DFT results

compound  symmetry  system  method  remark  surface energy per unit area [J/m2]
ordered Mg0.5Zn0.5Te  I-42d, tetragonal  (1 1 0) surface, 11.1 Å slab  r2SCAN+rVV10  -  0.5
Y5RuAg4  P4/mmm  (110) surface, 9.9 Å film  HSE06  doubtful: it includes the strain energy of another functional's geometry  1.1
Hf3TaMn4  P4/mmm  (110) surface, 4.4 Å film  PBEsol  -  2.3
Fe3Co2Ni  P4mm  (110) surface, 6.9 Å film  r2SCAN  doubtful: it includes the strain energy of another functional's geometry  2.3
ordered Na0.5Li0.5TaS2  P-3m1, trigonal  (11-20) surface, 8.3 Å slab  mBEEF  doubtful: it includes the strain energy of another functional's geometry  1.4
BaFe2Se4 (barium iron selenide)  I4/m, tetragonal  (1 0 0) surface, 7.7 Å slab  PBEsol  doubtful  0.3
Zr6Mn7  R-3m  (10-11) surface, 4.2 Å film  MACE-MPA-0 (machine-learned potential)  -  2.0
Sc6TeO12  R-3  (10-11) surface, 11.8 Å film  MACE-MPA-0+D3(BJ) (machine-learned potential)  -  1.6
Ru2SrGeAs  I4mm, tetragonal  (1 0 0) surface, 8.5 Å slab  PET-OMAD-S (machine-learned potential)  -  1.6
Sc3Au2Cu intermetallic  P4/mmm, tetragonal  (1 1 0) surface, 4.7 Å slab  PBEsol  -  1.3
VMo4 intermetallic  C2/m, monoclinic  (0 1 0) surface, 4.4 Å slab  PBEsol  -  3.1
HfAgCuIn intermetallic  F-43m, cubic  (1 1 0) surface, 9.2 Å slab  PBEsol  -  1.4